Simulation summary

| compound | system | method | ⟨d⟩ of the stretching bonds [Å] |
|---|---|---|---|
| α-cristobalite SiO2(101) with 4.9 single silanols per nm² | band of the symmetric Si-C stretch of CH3 bonded to Si (mixed with the symmetric Si-O stretch of O bonded to two Si; one mode per cell) at the reacting site before the step O-SiMe3* + SiH2(NEt2)2 → O-SiH2(NEt2)* + SiMe3(NEt2) (earlier: SiMe3(NMe2) binds at O-H and loses NMe2 as HNMe2), 1.6 nm² cell | rev-vdW-DF2 | 1.871 |